## Sn₈Te₅S₃ (Cm, monoclinic)
LDA results
remark: doubtful: it includes the strain energy of another functional's geometry
mixing energy relative to SnS and SnTe in the Pnma structure: 32.30 meV per atom

## Sn4Te3S (Cmc21)
HSE06 results
remark: doubtful: it includes the strain energy of another functional's geometry
mixing energy relative to SnS and SnTe in the Pnma structure: 17.63 meV per atom